Computed values

Ag3AsO4 (space group P-43n), Ta substituting for As, 25% Ta by r2SCAN → N(E) within ~0.4 eV of EF 0.167 states/eV per atom
Rh4Pt5Zn (space group P4/mmm), (101) surface, 8.1 Å film by PBEsol → N(E) within ~0.2 eV of EF 1.565 states/eV per atom
Y3AlC3 (space group Pmma, no. 51), Sn replacing Al (Sn_{Al}), 1/4 substitution by LDA (remark: doubtful: it includes the strain energy of another functional's geometry) → substitutional energy -0.23 eV
MnRhCoGa (space group F-43m, no. 216), vanadium replacing Mn, 1/8 substitution by OFR2 → N(E) within ~0.4 eV of EF 0.442 states/eV per atom, spin polarization near EF 64.94 %, total spin magnetic moment of the cell 30.55 μB, highest spin magnetic moment among all atomic sites 3.238 μB
SrPSe3 (space group P21/c, no. 14), Bi replacing Se (Bi_{Se}) (site 2 of 3), 1/24 substitution by MGGAC → total spin magnetic moment of the cell 1.005 μB, highest spin magnetic moment among all atomic sites 0.362 μB
FeIr3 (space group P4/mmm, no. 123), W replacing Fe (W_{Fe}), 1/8 substitution by r2SCAN → N(E) within ~0.4 eV of EF 0.850 states/eV per atom, spin polarization near EF 3.07 %, total spin magnetic moment of the cell 3.706 μB, highest spin magnetic moment among all atomic sites 3.276 μB
Hf2PdSi2 (space group P4/mbm, no. 127), Ti replacing Hf (Ti_{Hf}), 1/12 substitution by PBEsol → N(E) within ~0.4 eV of EF 0.370 states/eV per atom
Ni2ZnAl2 (space group P4/mbm, no. 127) by HSE06 → N(E) within ~0.4 eV of EF 0.174 states/eV per atom
MgLaPt (space group P31m, no. 157), neutral interstitial N (N_{i}), 27-atom supercell, referenced to the pure elements by r²SCAN+SOC (remark: doubtful: it includes the strain energy of another functional's geometry) → energy of formation -1.22 eV
L10 CoPt (space group P4/mmm), Sb substituting for Co, 1 in 16 by WC (remark: doubtful) → total spin magnetic moment of the cell 33.4 μB
Sc6Au5Ag (space group Cmmm), (010) surface, 21.5 Å film by r2SCAN → average nearest-neighbor distance 2.842 Å, slab thickness between the outermost nuclei 19.43 Å, minimum atomic pair distance r_min 2.764 Å
SrNiCu2 (space group R-3m) by MACE-MPA-0 (machine-learned potential) → lowest q = 0 optical phonon frequency ν_opt (minus sign if imaginary) 71.27 1/cm
Rb2UO4 (space group I4/mmm, no. 139) by r2SCAN → atomic volume 18.9 Å^3/atom
ScMoO4F(110) (space group C2/m, no. 12), film thickness 10.5 Å by MS0 (remark: doubtful: it includes the strain energy of another functional's geometry) → specific surface energy 0.64 J/m²
antiperovskite Rb3AuO (space group Pm-3m, no. 221), neutral vacancy on the O sublattice (V_{O}), 40-atom supercell, referenced to the pure elements by HSE06 (remark: doubtful: it includes the strain energy of another functional's geometry) → energy of formation 2.56 eV
HfCrP (space group P-62m, no. 189) by r2SCAN → N(E) within ~0.4 eV of EF 0.638 states/eV per atom